Computed values

[DFT (r2SCAN)] amorphous InGaZnO4 of low density (5.53 g/cm³), Zn atom (bonded to 4 O; 3.45 Å from the defect) at an O vacancy (charge 0; the missing O was bonded to 1 Ga and 3 Zn; nearest metals Zn at 1.7 Å, Ga at 1.8 Å, Zn at 2.2 Å, Zn at 3.3 Å and Zn at 3.5 Å) (remark: not checked against measurements; a learned potential made the glass; with the core hole its sign may differ): initial-state Zn 1s core-level binding energy shift relative to the Zn average in the defect-free film = -0.07 eV, initial-state Zn 1s core-level binding energy shift relative to the same atom in the defect-free structure = -0.04 eV